Simulation summary

crystal & space group & system & theory & remark & result \\
\hline
HfTiPd2Cu2Al2 & P-4m2 & - & PBEsol & - & volume 14.7 Å³/atom \\
Ga3NP2 & C222 & - & PET-OMAD-S+D3(BJ) (machine-learned potential) & - & heat of formation -0.33 eV atom⁻¹ \\
rhombohedral AlZn2Y4Li & R-3m, No. 166 & - & LDA & - & average DOS within approximately ±0.2 eV of the Fermi level 1.079 states/eV per atom \\
rhombohedral Mg2NF & R-3m, No. 166 & - & DD-r2SCANH & - & calculated energy gap 2.99 eV \\
tetragonal Ru2HfSi2 & I4/mmm, No. 139 & - & PBEsol+DMFT & - & maximum long-time d-shell magnetic moment in the paramagnetic phase 0.000 μB; largest unscreened (instantaneous) d-shell local moment 1.411 μB; quasiparticle mass enhancement 1/Z 1.066 \\
trigonal ZnPb3S3Se & P3m1, No. 156 & - & LDA & - & heat of formation -0.45 eV atom⁻¹ \\
rhombohedral ordered Ge0.75Sn0.25 & R3m, No. 160 & - & PBEsol & - & average DOS within approximately ±0.2 eV of the Fermi level 0.070 states/eV per atom \\
NaSrP & P4/nmm & - & PET-OMat-S (machine-learned potential) & - & heat of formation -0.64 eV atom⁻¹ \\
tetragonal Ni4Mn & I4/m, No. 87 & - & PBEsol+DMFT & - & maximum long-time d-shell magnetic moment in the paramagnetic phase 3.337 μB; largest unscreened (instantaneous) d-shell local moment 3.540 μB \\
double perovskite NbLuBa2O6 & - & - & BEEF-vdW & - & heat of formation -3.21 eV atom⁻¹ \\
cubic Zn2NbHf & Fm-3m, No. 225 & - & LDA & without LO-TO splitting & highest Γ-point phonon frequency 198 1/cm \\
rhombohedral ordered CdS0.25Se0.75 & R3m, No. 160 & +1% isotropic strain within the (0001) plane & PET-OMat-S (machine-learned potential) & - & energy relative to the unstrained structure 1.522 meV atom⁻¹; direction-averaged in-plane stress σip (positive for tension) 0.819 GPa \\
Sn2Ge3S2Te3 & Cm & - & HSE06 & - & min. optical phonon freq. at Γ (imag. as negative) 35.08 1/cm \\
LaPdO4 & P-1 & - & r²SCAN & - & volume 14.0 Å³/atom \\
orthorhombic InAlMn & Imma, No. 74 & - & AM05 & not the ground state; doubtful: it includes the strain energy of another functional's geometry & formation energy referenced to the P4/mmm phases of MnAl2 and MnIn2 76.79 meV atom⁻¹ \\
tetragonal BiMgK & P4/nmm, No. 129 & - & PET-MAD-S 1.6 (machine-learned potential) & - & volume 33.5 Å³/atom \\
BaLaHf2O5 & P4/mmm & - & r²SCAN & - & average DOS within approximately ±0.2 eV of the Fermi level 0.157 states/eV per atom \\
Y2Sc & Cmcm & - & SG4 & - & average DOS within approximately ±0.4 eV of the Fermi level 1.695 states/eV per atom \\
MgCdZn3S5 & R3m & +2% uniaxial strain along [1-100] & r²SCAN & - & energy relative to the unstrained structure 1.971 meV atom⁻¹; tension-positive uniaxial stress 1.496 GPa \\
tetragonal ordered Ge0.2Si0.8 & I-4m2, No. 119 & - & PBEsol & - & volume 20.5 Å³/atom \\
tetragonal AuAgRh2Hf8 & I4/mmm, No. 139 & -3% isotropic strain within the (110) plane & HSE06 & - & average DOS within approximately ±0.4 eV of the Fermi level 0.434 states/eV per atom; energy relative to the unstrained structure 24.94 meV atom⁻¹; direction-averaged in-plane stress σip (positive for tension) -6.871 GPa \\
trigonal lithium hexafluoroplumbate (Li2PbF6) & P-31m, No. 162 & - & HSE06 & - & min. optical phonon freq. at Γ (imag. as negative) 146.3 1/cm \\
hexagonal Al6Ti2Y & P6/mmm, No. 191 & using the YSc2Al6 cell parameters & r²SCAN & - & average DOS within approximately ±0.2 eV of the Fermi level 0.488 states/eV per atom \\
triclinic Cd2Zn2MgTe5 & P1, No. 1 & - & DSH & - & calculated energy gap 2.49 eV \\